[r2SCAN+D3(BJ)-ATM] BiNbO4 (C2/c), W substituting for Nb, 1 in 4: energy of substitution = 2.9 eV
[BEEF-vdW] V₂Fe₃Pt₃ (Pmmm), neutral vacancy on the Fe sublattice (site 3 of 3), vs. pure elements, 32 atoms/cell (remark: doubtful: it includes the strain energy of another functional's geometry): energy of formation = 1.7 eV
[sX-LDA] ZrF₄ (P2₁/c), (001) face, 15.3 Å thin film: computed Eg^dir = 7.204 eV
[HSE12s] BaSrBiF₂ (I4mm): computed E_gap = 0.0 eV